Computed values

Calculations on Bi incorporated on the Ga sublattice in tetragonal Ga2 Se2 Te1 (space group No. 109) (1 in 16) with SOGGA (remark: doubtful: it includes the strain energy of another functional's geometry) yield a substitutional energy of 1.45 eV. With r2SCAN+D3(BJ)-ATM, we obtain for Al incorporated on the Cd sublattice (site 3 of 4) in monoclinic Cd4 Hg3 Te7 (space group No. 5) (1 in 8) a substitutional energy of 0.99 eV. Calculations on N incorporated on the O sublattice in orthorhombic O1 P1 Sc1 Sr1 (space group No. 26) (1 in 8) with r2SCAN+D3(BJ) yield a substitutional energy of 4.88 eV. Calculations on In substituting for Ga (site 2 of 3) in Ca2Au3Ga4Al (space group C222) (1 in 12) with DFT-PBEsol yield a substitutional energy of 0.24 eV. With r2SCAN+rVV10, we obtain for Cu incorporated on the Ge sublattice in orthorhombic F2 Ge1 (space group No. 19) (1 in 8) a substitutional energy of 1.87 eV. Calculations on Co incorporated on the Si sublattice in Mn5Si3-type Zr5Si3 (space group No. 193) (1 in 12) with hybrid DFT (HSE06) (remark: doubtful) yield a substitutional energy of 3.47 eV. With r2SCAN+SOC, we obtain for S incorporated on the Se sublattice in hexagonal C2 Hf4 Se1 Sn1 (space group No. 187) (1 in 4) (remark: doubtful: it includes the strain energy of another functional's geometry) a substitutional energy of -0.72 eV. Calculations on Zr substituting for Fe in L12 Ni3Fe (space group Pm-3m) (1 in 8) with hybrid DFT (HSE06) (remark: doubtful: it includes the strain energy of another functional's geometry) yield a substitutional energy of -0.01 eV. With AM05, we obtain for Ag at a substitutional site in α-Bi (1 in 32) (remark: doubtful: it includes the strain energy of another functional's geometry) a substitutional energy of 1.18 eV. With hybrid DFT (HSE06), we obtain for Ge incorporated on the S sublattice in chalcopyrite CuGaS2 (space group No. 122) (1 in 16) (remark: doubtful: it includes the strain energy of another functional's geometry) a substitutional energy of 3.21 eV. Calculations on Ni incorporated on the Ru sublattice in tetragonal Cr1 Ir6 Ru1 (space group No. 123) (1 in 4) with SevenNet-l3i5 (machine-learned potential) yield a substitutional energy of 0.17 eV. With DFT-PBEsol, we obtain for Sn substituting for As (5-fold site) in LaIrPdAs2 (space group P4/nmm) (1 in 16) a substitutional energy of 0.45 eV. With MACE-MPA-0 (machine-learned potential), we obtain for Na incorporated on the Al sublattice in tetragonal Al2 Cu1 O4 (space group No. 141) (1 in 8) a substitutional energy of 6.21 eV. Calculations on I incorporated on the Cl sublattice (next to 1 Mn) in tetragonal Cl4 Mn1 Rb2 (space group No. 139) (1 in 16) with DFT (LDA) (remark: doubtful: it includes the strain energy of another functional's geometry) yield a substitutional energy of 0.87 eV. Calculations on In incorporated on the Zn sublattice in cubic Hf1 Mg1 Zn2 (space group No. 225) (1 in 16) with PET-OMAD-S (machine-learned potential) yield a substitutional energy of 0.48 eV. Calculations on Si incorporated on the Al sublattice in tetragonal Al1 Cu3 Y2 Zn4 (space group No. 115) (1 in 4) with hybrid DFT (HSE06) yield a substitutional energy of 0.02 eV. With DFT-PBEsol, we obtain for Pd substituting for Pt in Pt3Al (space group Pm-3m) (1 in 24) a substitutional energy of 0.10 eV. Calculations on Cu incorporated on the Zn sublattice (8-fold site) in orthorhombic Ca5 Zn3 (space group No. 69) (1 in 12) with OFR2 (remark: doubtful: it includes the strain energy of another functional's geometry) yield a substitutional energy of 0.49 eV. With hybrid DFT (HSE06), we obtain for Hf incorporated on the Zr sublattice (site 3 of 3) in monoclinic N6 Sc1 Zr5 (space group No. 12) (1 in 15) a substitutional energy of 0.09 eV. With hybrid DFT (HSE06), we obtain for Sb substituting for As (site 6 of 8) in InAl3B4As8 (space group Cm) (1 in 24) a substitutional energy of 0.16 eV. Calculations on Pb incorporated on the In sublattice in a sheet of In1 Sb1 Se3 (1 in 4) with TPSS (remark: doubtful: it includes the strain energy of another functional's geometry) yield a substitutional energy of 0.66 eV. Calculations on Pb substituting for Bi in Pd3AuBi2Sb6 (space group R-3) (1 in 8) with mBEEF (remark: doubtful: it includes the strain energy of another functional's geometry) yield a substitutional energy of 0.12 eV. Calculations on Li incorporated on the Ti sublattice (15-fold site) in hexagonal Ti5Si3 (1 in 20) with mBEEF (remark: doubtful: it includes the strain energy of another functional's geometry) yield a substitutional energy of 1.53 eV. With DFT-PBEsol, we obtain for I incorporated on the Se sublattice (site 4 of 6) in triclinic As1 Ca1 Se3 (space group No. 1) (1 in 18) (remark: doubtful: the cell, or its vacuum, may be too small for this result) a substitutional energy of 0.15 eV. With rVV10, we obtain for Bi incorporated on the Te sublattice (site 2 of 3) in triclinic Se5 Te3 Ti2 Zr2 (space group No. 1) (1 in 9) a substitutional energy of 1.24 eV. With DFT (r2SCAN), we obtain for P incorporated on the N sublattice in rhombohedral C4 Hf3 N1 Zr2 (space group No. 166) (1 in 4) a substitutional energy of 2.76 eV. With OFR2, we obtain for Pt substituting for Au in Sr8RhAu2 (space group C2/m) (1 in 6) (remark: doubtful: it includes the strain energy of another functional's geometry) a substitutional energy of -0.31 eV. With hybrid DFT (HSE06), we obtain for Bi incorporated on the Ge sublattice in tetragonal Ge1 Pd2 (space group No. 139) (1 in 8) a substitutional energy of 1.32 eV. Calculations on Cd incorporated on the Ag sublattice in rhombohedral Ag3 S3 Se1 V1 (space group No. 160) (1 in 12) with r2SCAN+rVV10 (remark: doubtful: it includes the strain energy of another functional's geometry) yield a substitutional energy of -0.60 eV. Calculations on Eu incorporated on the Sr sublattice in tetragonal Pt3 Rh1 Si4 Sr2 (space group No. 115) (1 in 8) with DFT (r2SCAN) yield a substitutional energy of -0.54 eV. With DFT (r2SCAN), we obtain for Te incorporated on the Bi sublattice in rhombohedral Bi1 H1 In1 Rb1 (space group No. 160) (1 in 8) (remark: doubtful) a substitutional energy of -0.42 eV. With PET-MAD-S 1.6 (machine-learned potential), we obtain for Li incorporated on the Au sublattice in triclinic Au2 Cu13 (space group No. 2) (1 in 4) a substitutional energy of -0.33 eV.